Computed values

Formula, Case, Theory, Average distance between Cu and the ligand's coordinating S [angstrom], Mean Cu–O(aqua) distance [angstrom], H-bond count with outer waters (solute as donor), Count of accepted hydrogen bonds from outer-sphere water
[Cu(S2O3)(H2O)3]− in water, "roughly seesaw, singlet, ligand bound by 1 S; ligand, in any protonation state: thiosulfate", B3LYP-D4/C-PCM with 12 explicit outer waters, 2.216, 2.268, 4, 7